First-principles data

According to transition-state theory on RPBE//r²SCAN+rVV10, the reaction N2H4 → NH2* + NH2* (dissociative adsorption) on Al(111) clean surface (1.10 nm² supercell) (remark: r2SCAN+rVV10 missed its lab check on barriers; a structure isn't fully relaxed) has a log10 of the rate of crossing the barrier in s⁻¹ (from the gas at 1 Torr, per free site, 400 °C) of 0.1, a log10 of the rate constant of crossing the barrier in s⁻¹ (from the adsorbed state, 100 °C) of 5.6, a log10 of the rate constant of crossing the barrier in s⁻¹ (from the adsorbed state, 200 °C) of 7.1, a log10 of the rate constant of crossing the barrier in s⁻¹ (from the adsorbed state, 300 °C) of 8.0 and a log10 of the rate constant of crossing the barrier in s⁻¹ (from the adsorbed state, 400 °C) of 8.7.
According to PBEsol ΔSCF on r²SCAN+rVV10 geometries, a surface Hf atom (bonded to 4 F and 4 O; 2.2 Å below the adsorbate-free surface's top heavy atom) beside intact adsorbed CF3COOH on fluorinated monoclinic HfO2(-111), with 18.3 F per nm² (coverage 0.76 per nm²) (remark: its lab check passed, but had no case like this; the surface is metastable, as it has a lower form; its calibration, in a metal, may not carry over; a bond of the surface opens; less sure for a transition metal in a compound) has a core-level Hf 4f7/2 binding energy (from the vacuum level of the adsorbate-free surface, calibrated to one measured line) of 24.21 eV.
At the HSE06 on r²SCAN geometries level, carborundum (P63mc, #186) (6H phase, stretched in the [0001] direction, transverse and shear stresses relaxed) (remark: the same calculation in r2SCAN missed its lab check) shows an ideal tensile strength (estimated at r2SCAN's peak strain) of 51.2 GPa.
At the harmonic transition-state theory on r²SCAN+rVV10//rev-vdW-DF2 level, the reaction Mo((CH3)3CN)2(N(CH3)2)2* → Mo((CH3)3CN)2(CH3NCH2)(N(CH3)2)* + H* on Mo(321) precovered with 7.8 H per nm² (supercell area of 1.67 nm²) (remark: the same calculation in rev-vdW-DF2 missed its lab check on clean surfaces' barriers; may be too fast, as any rise to the separated fragments isn't counted) shows a log10 of the forward rate constant in s⁻¹ (200 °C) of 7.2, a log10 of the forward rate constant in s⁻¹ (300 °C) of 8.3, a log10 of the forward rate constant in s⁻¹ (400 °C) of 9.1 and a log10 of the reaction probability per collision from the gas (300 °C, if the layer doesn't block it) of 0.0.
According to HSE06 on r²SCAN+rVV10 geometries, layered hexagonal phase of GaN with a lutetium cation fraction of 33.3%, constrained to stay flat (in-plane lattice fixed to that of wurtzite (0001) at -3% biaxial strain, one Ga32Lu16N48 special quasirandom structure) (remark: not checked against measurements) has an energy relative to the wurtzite film of 447.3 meV per formula unit.
According to r²SCAN with a full core hole, a hydroxyl's O at interstitial H (charge +1) in amorphous mixed oxide of indium, gallium and zinc in the atomic proportions 1:3:2 (remark: such values missed their lab check; a learned potential made the glass; some sites include a lasting rearrangement of the glass) has a shift of the onset of the O K-edge absorption (relative to the same atom without the defect, highest of 35 sites) of 2.39 eV, a scatter (1σ) of the shift of the onset of the O K-edge absorption (over 35 sites) of 0.35 eV, a shift of the onset of the O K-edge absorption (relative to the same atom without the defect, mean over the 3 sites where it's bonded to 2 Ga) of 1.88 eV, a shift of the onset of the O K-edge absorption (relative to the same atom without the defect, mean over the 5 sites where it's bonded to 1 Ga and 1 Zn) of 1.65 eV, a shift of the onset of the O K-edge absorption (relative to the same atom without the defect, mean over the 3 sites where it's bonded to 1 Ga and 2 Zn) of 1.93 eV and a shift of the onset of the O K-edge absorption (relative to the same atom without the defect, mean over the 6 sites where it's bonded to 1 In and 1 Ga) of 1.90 eV.
At the BEEF-vdW on rescaled rev-vdW-DF2 geometries level, the Zn_Si defect 2.6 Å beneath the Si/Ti-terminated (0001) surface of Ti5Si3 (remark: the same calculation in rev-vdW-DF2 missed its lab check on pure metals) shows a substitution energy (Zn taken from solid Zn, Si returned to solid Si) of 1.76 eV and a segregation energy (from the like site 5.1 Å deep, negative if this site is favored) of -0.11 eV.
According to r2SCAN, osmium incorporated on the titanium sublattice in antiferrodistortive strontium titanium trioxide (M_tot = 2 μ_B at q = +2, M_tot = 3 μ_B at q = +1) (remark: depends on the cell's size; may include a distortion of the host itself; such values missed their lab check) has an emission width at 0 K (electron capture at charge +2) of 0.52 eV.
According to LAK on r²SCAN geometries, a Ga atom (with a share of the trapped electrons; neighbours O at 1.95, 1.97, 1.99 and 2.04 Å; nearest metal Ga at 2.44 Å; 2.59 Å from the defect) at interstitial H (charge -1; as a hydroxyl; nearest metals Ga at 2.4 Å, Ga at 2.6 Å, Ga at 3.0 Å, Ga at 3.4 Å and Ga at 3.4 Å) in a-Ga2O3 (remark: such values missed their lab check; a learned potential made the glass; metals trap two of the electrons; includes a lasting rearrangement of the glass) has a quadrupole coupling C_Q of ⁷¹Ga of -28.9 MHz and a field-gradient asymmetry η of 0.60.
At the LAK on r²SCAN geometries level, an O atom (bonded to 3 Ga; 2.01 Å from the defect) at an O vacancy with one H 2.1 Å away (charge -1; as H on metal; the missing O was bonded to 3 Ga; the metals nearest to the vacant site are Ga at 1.5 Å, Ga at 1.6 Å, Ga at 2.1 Å, Ga at 3.2 Å and Zn at 3.3 Å) in amorphous Ga-Zn oxide (Ga:Zn = 5:1) (remark: such values missed their lab check; a learned potential made the glass; metals trap two of the electrons) shows a quadrupole coupling C_Q of ¹⁷O of 2.83 MHz.
According to r2SCAN, the carbon-germanium pair (C_{Si}–Ge_{Si}) in alpha-quartz silicon(IV) oxide (P3221, #154) (M_tot = 0 μ_B at q = 0, M_tot = 1 μ_B at q = -1) (remark: one charge is never the lowest (negative U); one vibration describes it poorly; such values missed their lab check) has a Huang Rhys factor (charge 0, from the geometry of charge -1) of 85, an effective phonon energy (charge 0, along the 0/-1 configuration coordinate) of 27 meV, an effective phonon energy (charge -1, along the 0/-1 configuration coordinate) of 30 meV and an emission width at 0 K (hole capture at charge -1) of 0.67 eV.
At the rev-vdW-DF2//r²SCAN+rVV10 level, the reaction O-ZnCl* + H2O → O-Zn(OH)* + HCl (co-reactant's ligand exchange; following O-H* + ZnCl2 → O-ZnCl* + HCl; the grafted Zn is bonded to one O and one OH of the surface) on hydroxylated wurtzite-phase ZnO(0001) surface, with 5.6 bridging OH per nm² (cell area 1.08 nm²) (remark: not checked against measurements; the polar slab has an unscreened field; the reference surface relaxed to a lower form; the surface rearranged as it relaxed) shows a reaction energy (from the separated reactants to the separated products, at the best site found) of 0.84 eV.
At the LC-ωPBE-D3(BJ)/SMD//B3LYP-D4 level, In–As oxidation by H2O2(aq) in InAs modeled as the In(OH)2(H2O)-AsH2 cluster (1 M etchant solution, multistep oxidation mechanism, no additional H₂O modeled explicitly) (remark: this method missed its lab check; B3LYP-D4 and ωB97M-V disagree, so the saddle may be misplaced; the metal has fewer neighbors than in many solids, so may react far more easily than its film; the metal may hold too few waters; ωB97M-V's barriers on metals are below measured ones) shows a Gibbs energy barrier at 25 °C (largest rise from the reactants or any minimum reached first) of 145.7 kJ/mol and a log10 of the Eyring rate per bond in s⁻¹ (25 °C, 1 mol/L of etchant) of -12.7.
According to HSE06, the sulfur-nickel pair (S_{Si}–Ni_{i}) in elemental silicon (charge +1, spin 1/2, about C1 symmetry, nucleus: Ni with 1 S at 2.22 Å and 5 Si at 2.28 to 2.57 Å, part of the defect and with the most spin) (remark: transition-metal guests' couplings missed their lab check; much of the isotropic part may be the PAW potential's error; the orbital term is left out, and may be large) has an isotropic ⁶¹Ni hyperfine coupling a of -110 MHz.
At the optB86b-vdW on r²SCAN geometries level, vacancy-assisted manganese migration in trinickel silicide (Pm-3m, #221) (substitutional on the Ni site, paired with V_Ni) (remark: not checked against measurements) shows a solute-vacancy binding energy (positive if they attract) of 0.03 eV.
At the r²SCAN+rVV10 level, the HCOOH/Si0.5Ge0.5(100) adsorption system, clean p(2×2) substrate with buckled dimers (undissociated, 0.82 molecules/nm²) (remark: this method missed its lab check; one random arrangement of the alloy) shows an adsorption energy (negative if bound) of -1.25 eV.